{"compound": "amorphous InGaZnO4 (cooled at 3 K/ps)", "system": "Zn atom (bonded to 5 O at 1.91 to 2.27 Å), defect-free, quenched sample 8", "method": "HSE06 on r²SCAN geometries", "remark": "such values missed their lab check; a learned potential made the glass", "⁶⁷Zn quadrupole coupling C_Q (eQV_zz/h) [MHz]": 17.3}